Calculated properties

| formula | space group | system | theory | average distance d_avg from Pd to the 12 nearest atoms [Å] | average distance d_avg from Ir to the 12 nearest atoms [Å] |
|---|---|---|---|---|---|
| PdIrHf₂Si₂ | P2₁/c, monoclinic | (2+2) SL | DFT (r2SCAN) | 2.817 | 2.803 |